amorphous In-Zn oxide (In:Zn = 1:2), In atom (neighbours O at 2.07, 2.13, 2.14, 2.16 and 2.31 Å; nearest metal Zn at 3.04 Å; 4.37 Å from the defect) at an O vacancy (charge +1; the missing O was bonded to 3 Zn; nearest metals Zn at 1.7 Å, Zn at 1.8 Å, Zn at 2.1 Å, Zn at 2.9 Å and Zn at 3.2 Å); LAK on r2SCAN geometries (remark: a learned potential made the glass; it may ionize in a larger cell; this form is never the stable one in HSE06); s contribution to the local spin moment in the PAW sphere: 0.002 electrons; p-orbital spin population in the atom's PAW sphere: 0.000 electrons; local d spin magnetization in the PAW sphere: 0.000 electrons
cyclo[CH(SiI2)CHCHCHCH] adsorbed on Si-terminated C49-TiSi2(021) (axes a < c < b); rev-vdW-DF2 (remark: some starts fell apart, so it may be short-lived); closest Si(ads)–Ti(surf) contact: 2.65 Å; shortest Si(adsorbate)–Si(surface) bond length: 2.90 Å; closest I(ads)–Ti(surf) contact: 3.08 Å; closest C(ads)–Si(surf) contact: 1.97 Å; maximum I–Si bond distance in the adsorbate: 2.69 Å; internal Si-C bond length of the adsorbate: 1.93 Å